Calculated properties

Ba3CaBr8 [P-43m]; r2SCAN+rVV10; mean atomic volume 36 Å^3/atom